DFT results

Calculations on one adsorbed titanium atom at a step with a triangular microfacet (B type) on the (111) surface of aluminum with transition-state theory on PBEsol with r2SCAN+rVV10's prefactor (remark: the same calculation in r2SCAN+rVV10 missed its lab check on barriers; the adatom is metastable, as it's lower once it enters or rearranges the surface; functionals disagree on its spin; the prefactor is assumed, and may be tenfold off) yield a rate constant k(25 °C) per path for hops along the step's lower edge of 2.1e+09 s⁻¹, a rate constant k(100 °C) per path for hops along the step's lower edge of 9.1e+09 s⁻¹, a rate constant k(250 °C) per path for hops along the step's lower edge of 4.7e+10 s⁻¹ and a rate constant k(400 °C) per path for hops along the step's lower edge of 1.2e+11 s⁻¹.